Calculated properties

[GGA-PBEsol] rhombohedral Cs3NbSeTe3 (space group R3m, No. 160) (remark: without LO-TO splitting): highest phonon wavenumber at q = 0 (without LO–TO splitting) = 318 cm⁻¹
[GGA-PBEsol] Li2TiCrS4 (space group P2/m) (remark: without LO-TO splitting): highest phonon wavenumber at q = 0 (without LO–TO splitting) = 379 cm⁻¹